DFT results

- ZrF4(-111) in the β phase, reaction Zr(C2H5)* + F* + Zn(C2H5)2(g) → Zr(C2H5)2* + ZnF(C2H5)(g) at a top Zr atom (originally bonded to 6 F), 1.80 nm² surface cell: RPBE//r²SCAN+rVV10 (remark: not checked against measurements) reaction energy of the ligand's uptake 1.77 eV